Computed values

RuCl⁻ formation through loss of neutral NH₂ in DEA to gaseous RuCl(NH₂) was studied in r2SCAN-D4//ωB97X-D3(BJ) (remark: not checked against measurements), where its thermochemical threshold energy at 0 K equals 1.68 eV.
The etch step (*Si)3Si• + SF6(g) → (*Si)3SiF + SF5(g) (the dangling bond taking F from SF6) on F-terminated Si(111) with one F per top-layer Si atom (surface unit cell of 1.15 nm²) was studied in transition-state theory on HSE06-D3(BJ)//r2SCAN+rVV10 with a CCSD(T) cluster correction (remark: this method missed its lab check on barriers; semilocal DFT tends to lower or remove radicals' barriers), where its log10 of the rate of crossing the barrier in s⁻¹ (from the gas at 1 Torr, per free site, 25 °C) equals -10.4, its log10 of the rate of crossing the barrier in s⁻¹ (from the gas at 1 Torr, per free site, 250 °C) equals -4.4, its log10 of the rate of crossing the barrier in s⁻¹ (from the gas at 1 Torr, per free site, 600 °C) equals -0.9, its log10 of the rate constant of crossing the barrier in s⁻¹ (from the adsorbed state, 25 °C) equals -2.3 and its log10 of the rate constant of crossing the barrier in s⁻¹ (from the adsorbed state, 250 °C) equals 4.4.
Within r2SCAN on r2SCAN+rVV10 geometries, a Si atom (bonded to N and 3 C) of intact adsorbed SiMe3(NMe2) on clean W(110) (adsorbate coverage of 0.88 per nm²) is found to have a Bader charge of Si (ground state) of 2.83 e, a Bader charge of Si (with the core hole, counting its charge) of 2.02 e and an adsorbate's gain of Bader electrons with the core hole (which overstates the charge transfer) of 0.41.
Within r2SCAN+rVV10, one Sn atom on unsupported monolayer h-BN with a four-atom pore (one N and its three neighbours missing) (as adsorbed, periodic sheet model with 68 atoms) is found to have a highest filled level relative to the vacuum (on the atom's side) of -5.98 eV and a lowest empty level relative to the vacuum (on the atom's side) of -5.12 eV.
zb-GaN:Ca,Zr with Ca on 16.7% and Zr on 16.7% of cation sites (zero pressure, one Ga₃₂Ca₈Zr₈N₄₈ SQS) was studied in r2SCAN+rVV10, where its mean Bader charge of Ga equals 1.61 e, its mean Bader charge of Zr equals 2.25 e, its mean Bader charge of Ca equals 1.45 e and its mean Bader charge of N equals -1.69 e.
Within r2SCAN+rVV10, the ligand transfer F* + Si(CH3)3(NMe2) → NMe2* + SiF(CH3)3, which hands NMe2 to a top Al atom (originally bonded to 3 O and 3 F) on fluorinated α-Al2O3(0001), with 15.3 F per nm² (1.37 nm² cell) is found to have a N-Al distance at the transition state (a bond that the reaction forms) of 1.81 Å, a Si-F distance at the transition state (a bond that the reaction forms) of 1.94 Å, a Si-N distance at the transition state (a bond that the reaction breaks) of 2.41 Å, a F-Al distance at the transition state (a bond that the reaction breaks) of 1.75 Å and a lower bound on the transition state's imaginary frequency of 146 cm-1.
the gas-phase dissociation Zn(SiMe3)⁺ → Zn + SiMe3⁺ was studied in ωB97M-V//ωB97X-D3(BJ) (remark: not checked against measurements), where its dissociation energy at 0 K equals 0.79 eV.
Within HISS, Si-site Nb in alpha-quartz SiO₂ (spin magnetic moments of 2 and 1 μB in charge states -1 and -2, respectively) (remark: one vibration describes it poorly; such barriers missed their lab check, and real ones can be far lower) is found to have a classical capture barrier from the configuration-coordinate curves (electron capture at charge -1) of 2.45 eV.
Within PBE0-D3(BJ)//ωB97X-D3(BJ), the gas-phase dissociative ionization e⁻ + GaCl3(NMe3) → GaCl2(NMe3) + Cl⁺ + 2 e⁻ (remark: not checked against measurements) is found to have a thermochemical threshold energy at 0 K of 17.45 eV.
Within HSE06 on r2SCAN geometries, an In atom (bonded to 5 O; to 6 O without the defect; 2.32 Å from the defect) at an O vacancy (charge 0; the missing O was bonded to 1 In and 2 Ga; nearest metals Ga at 1.4 Å, Ga at 1.5 Å, In at 2.3 Å, In at 3.3 Å and In at 3.7 Å) in amorphous InGaZnO4 (cooled at 270 K/ps) (remark: such values missed their lab check, which had only other elements; a learned potential made the glass; includes a lasting rearrangement of the glass; the sign means little, as η is near 1) is found to have a quadrupole coupling C_Q of ¹¹⁵In of 134 MHz.
An unsupported (111) film with a thickness of 0.71 nm, made of Al₃Sc (space group Pm3̄m) (3 monolayers, 300 K, transport along [101̄]) was studied in PBEsol on rescaled r2SCAN geometries (remark: not checked against measurements), where its ballistic conductance per width equals 3.02 G₀/nm, its ballistic conductance per cross-sectional area equals 0.332 ×10¹⁵ S/m², its ratio to the bulk's ballistic conductance per area equals 0.576 and its ratio to the bulk's conductivity (at the same constant relaxation time) equals 0.269.
β-phase Si₃N₄(0001) with 6.0 NH₂ and 6.0 NH per square nanometre and Mo(C₆H₆)₂ adsorbed on it (undissociated, 0.67 molecules/nm²) was studied in r2SCAN+rVV10, where its net Bader charge on the adsorbate equals -0.01 e and its vacuum level shift on adsorption equals 0.00 eV.
the Σ39 (752)[-111] symmetric tilt grain boundary in CsCl-type RuAl was studied in r2SCAN (remark: not checked against measurements), where its work of separation equals 3.67 J/m².
the O-site F dopant in amorphous InGaZnO (In/Ga/Zn = 1/1/2) was studied in DD-PBE0 (remark: a learned potential made the glass; not checked against measurements), where its standard deviation over sites of the reaction energy of filling the O vacancy (from ½F2, charge 0 when empty and +1 when filled, Fermi level at the conduction band minimum) equals 0.38 eV and its standard deviation over sites of the reaction energy of filling the O vacancy (from ½F2, charge +2 when empty and +1 when filled, Fermi level at the conduction band minimum) equals 0.53 eV.
An O atom (neighbours Zn at 1.91 Å (which has 4 O), Zn at 1.92 Å (4 O), In at 2.07 Å (5 O)) in non-crystalline In–Ga–Zn oxide with [In]:[Ga]:[Zn] = 3:1:2 (pristine structure from quench run 5) was studied in LAK ΔSCF on r2SCAN geometries (remark: not checked against measurements; a learned potential made the glass), where its core-level O 1s binding-energy shift (relative to its element's mean in the defect-free film) equals -0.38 eV.
a pair of neutral Zr and Ba atoms in vacuum (lowest electronic state found, head-on collision, vs. center-of-mass energy) was studied in scalar-relativistic PBE0 (remark: not checked against measurements), where its distance of closest approach (at 1 eV) equals 2.184 Å, its distance of closest approach (at 3 eV) equals 2.049 Å, its distance of closest approach (at 10 eV) equals 1.820 Å, its distance of closest approach (at 30 eV) equals 1.564 Å, its distance of closest approach (at 100 eV) equals 1.261 Å and its distance of closest approach (at 300 eV) equals 0.977 Å.
Within PBEsol on r2SCAN+rVV10 geometries, perovskite SrTiO₃ with 2 Al substituting for Ti and 1 O vacancy per 8 formula units (lowest arrangement found, stress-free, space group Amm2, pseudocubic axes a ≤ b ≤ c) (remark: not checked against measurements; its symmetry isn't settled) is found to have a mean Born effective charge of Sr along a of 2.48 e, a mean Born effective charge of Sr along b of 2.48 e, a mean Born effective charge of Sr along c of 2.62 e, a mean Born effective charge of Ti along a of 6.68 e, a mean Born effective charge of Ti along b of 6.68 e and a mean Born effective charge of Ti along c of 7.19 e.
La on Ga's site in α-Ga2O3 (space group R-3c) was studied in DD-RSH-CAM, where its distance from the La atom to its nearest neighbour, O (charge +3) equals 2.22 Å, its displacement of the La atom from the lattice site (charge +3) equals 0.61 Å, its distance from the La atom to its nearest neighbour, O (charge +1) equals 2.20 Å, its displacement of the La atom from the lattice site (charge +1) equals 0.51 Å, its distance from the La atom to its nearest neighbour, O (charge 0) equals 2.18 Å and its displacement of the La atom from the lattice site (charge 0) equals 0.49 Å.
Within HSE06+rVV10 on r2SCAN+rVV10 geometries, single In atom on unsupported 1H-phase MoTe₂ monolayer with one substitutional O at an upper-face Te site (remark: not checked against measurements) is found to have a barrier to pass through the sheet from where it lands (from above) of 3.35 eV and a barrier to pass through the sheet from where it lands (from below) of 2.76 eV.
Within r2SCAN+rVV10, the reaction H(surface) + 1/2 F2(g) → F(surface) + 1/2 H2(g) on 4H-SiC(0001), with one H on each top Si atom, after replacing 6.1 H per nm² by F (0.98 nm² cell) (remark: this method missed its lab check on metals; on the hexagonally stacked one of this polytype's two terraces) is found to have a mean reaction energy (from zero up to this coverage) of -4.20 eV.
Within PBE0-D3(BJ), gaseous Ir(iPr-amd)3 (iPr-amd: N,N'-diisopropylacetamidinato) is found to have a shortest Ir-N distance (centre to ligand) of 2.080 Å, a longest Ir-N distance (centre to ligand) of 2.085 Å, an intrinsic atomic orbital charge on the central Ir of 0.97 e and a Bader charge on the central Ir of 1.27 e.
Within B3LYP-D4/C-PCM with no outer waters, aqueous [Hf(HO2)(O2)(OH)3(H2O)]²⁻ (distorted pentagonal bipyramidal, singlet, ligand bound by 3 O, protonated at O; ligand, in any protonation state: peroxide) is found to have a O-H bond length of the most positive H of 0.970 Å, a zero-point energy of 216.7 kJ/mol and a coordination number of Hf of 7.
A surface O atom (bonded to H and 2 Ti, and to Ti of the adsorbate; 1.2 Å below the adsorbate-free surface's top heavy atom) beside the adsorbed product of the step O-Ti(OiPr)3* + H2O → O-Ti(OH)(OiPr)2* + iPrOH (earlier: Ti(OiPr)4 binds at O-H and loses OiPr as iPrOH) on hydroxylated anatase TiO₂ (001) facet with 4.7 singly coordinated OH groups per nm² (adsorbate coverage of 0.78 per nm²) was studied in HSE06 ΔSCF on r2SCAN+rVV10 geometries (remark: its lab check passed, but had no case like this; the real surface's full reconstruction is left out; the product may have lower forms), where its core-level O 1s binding energy (from the vacuum level of the adsorbate-free surface, calibrated to one measured line) equals 537.32 eV and its core-level O 1s binding-energy shift (relative to the substrate's own line) equals 1.56 eV.
Within r2SCAN, interstitial C at the asymmetric 48.9° grain boundary (1 -4 0)/(-10 -2 7) (Σ51) in bcc Mo (site ranked 1 of 123 from the most stable by a learned potential, 0.81 solute atoms per nm²) is found to have a shortest C-Mo distance of 2.10 Å, a Bader charge of the C solute of -1.54 e and a Voronoi volume of the C solute of 10.3 Å³.
Within LDA, a parallel bilayer of InSe in AbbA BccB stacking (at +1% biaxial strain, sites lettered from the bottom, anions in capitals) (remark: not checked against measurements) is found to have an interlayer spacing between the facing atomic planes of 2.843 Å, an electrostatic potential step (vacuum above minus below) of -7.8 mV, an interlayer shear mode of rigid layers of 14.8 cm-1, an interlayer breathing mode of rigid layers of 25.2 cm-1 and a mean electrostatic potential at the upper layer's atoms minus the lower's of -10.3 mV.
Within scalar-relativistic r2SCAN, a pair of neutral Sc and Mn atoms in vacuum (lowest electronic state found, classical scattering, repulsive part of the potential, vs. center-of-mass energy) (remark: not checked against measurements) is found to have a momentum-transfer cross section (at 100 eV) of 2.88 Å², a momentum-transfer cross section (at 300 eV) of 1.78 Å², a momentum-transfer cross section (at 1000 eV) of 0.978 Å² and a momentum-transfer cross section (at 3000 eV) of 0.476 Å².
Within LDA, a bilayer of α-In2Se3 (fourfold side down) on α-In2Se3 (fourfold side up) midway between AcBbA BcCaB and AcBbA CaAbC stacking (anion positions in capital letters, lowest atomic plane first) (remark: not checked against measurements; a layer's own planes slip at some shifts, so it may keep its form only by symmetry) is found to have an energy relative to AcBbA BcCaB stacking of 21.50 meV per unit cell and an interlayer spacing between the facing atomic planes of 3.046 Å.
Within harmonic transition-state theory on rev-vdW-DF2, the reaction Ti(N(CH3)2)3(NH2)(Cp)* → Ti(N(CH3)2)3Cp(NH)* + H* on N/Ti-terminated TiN(100) (remark: this method missed its lab check on barriers) is found to have a log10 of the forward rate constant in s⁻¹ (200 °C) of 2.6, a log10 of the forward rate constant in s⁻¹ (300 °C) of 4.3, a log10 of the forward rate constant in s⁻¹ (400 °C) of 5.6 and a log10 of the backward rate constant in s⁻¹ (300 °C, per site at unit coverages) of 7.7.
Pd3Te2 (space group Cmcm) (r2SCAN structure, axes a < c < b) was studied in PBEsol + Boltzmann transport with a constant mean free path (remark: not checked against measurements), where its transverse orbital magnetoresistance Δρ/ρ (averaged over three axes, with field times mean free path at 100 T nm) equals 2.7 %, its transverse orbital magnetoresistance Δρ/ρ (averaged over three axes, with field times mean free path at 1000 T nm) equals 63 %, its longitudinal orbital magnetoresistance Δρ/ρ (averaged over three axes, with field times mean free path at 100 T nm) equals 1.5 % and its longitudinal orbital magnetoresistance Δρ/ρ (averaged over three axes, with field times mean free path at 1000 T nm) equals 26 %.
iPr-dad adsorbed on Si-terminated CoSi2(111) (iPr-dad: 1,4-diisopropyl-1,4-diazabutadiene) was studied in rev-vdW-DF2 (remark: this method missed its lab check on binding energies), where its harmonic free energy of adsorption at 10 Pa (200 °C) equals -0.88 eV, its harmonic free energy of adsorption at 10 Pa (300 °C) equals -0.55 eV and its harmonic free energy of adsorption at 10 Pa (400 °C) equals -0.22 eV.
the gas-phase dissociative ionization e⁻ + B(vinyl)2 → B(vinyl)⁺ + C2H3 + 2 e⁻ was studied in r2SCAN-D4//ωB97X-D3(BJ) (remark: not checked against measurements), where its thermochemical threshold energy at 0 K equals 12.59 eV.
Within ωB97M-V/SMD//B3LYP-D4, the aqueous cleavage of the Si-N bond of Si(NH2)3-NH2 (a cluster model of silicon nitride) by H2O2 (keeping its O-O bond) (3 further explicit waters, etchant at 1 mol/L, associative path) (remark: this method missed its lab check; ωB97M-V's Si-N barriers are far below those from measured etch rates) is found to have a gas-phase electronic part of the Gibbs energy barrier at 25 °C of -29.5 kJ/mol, a continuum solvation part of the Gibbs energy barrier at 25 °C of 24.1 kJ/mol, a zero-point part of the Gibbs energy barrier at 25 °C of 7.2 kJ/mol, a thermal enthalpy part of the Gibbs energy barrier at 25 °C of 0.2 kJ/mol and an entropic (-TΔS) part of the Gibbs energy barrier at 25 °C of 49.1 kJ/mol.